DFT results

HSE06 ΔSCF on r²SCAN geometries gives a metal with a share of the trapped electrons at an O vacancy holding one H (charge -1; with two electrons trapped on metals) in amorphous In-Ga-Zn oxide (In:Ga:Zn = 5:1:6) (remark: not checked against measurements; a learned potential made the glass; without the cell's charged background, about 0.2 eV higher per unit of positive charge; most sites may ionize in a larger cell; most sites are probably less stable than at charge +1) a site-averaged Ga 2p CLS (5 Ga sites, site BE minus mean Ga BE in the defect-free film) of -0.62 eV, a lower end of the range of Ga 2p binding-energy shifts ΔEb at 5 Ga sites (zero at the Ga mean of the film without defects) of -0.95 eV, a Ga 2p BE shift vs. the defect-free film's Ga mean (highest of 5 sites occupied by Ga) of -0.19 eV, a site-averaged Zn 2p CLS (11 Zn sites, site BE minus mean Zn BE in the defect-free film) of -0.20 eV, a lower end of the range of Zn 2p binding-energy shifts ΔEb at 11 Zn sites (zero at the Zn mean of the film without defects) of -0.56 eV and a Zn 2p BE shift vs. the defect-free film's Zn mean (highest of 11 sites occupied by Zn) of 0.25 eV.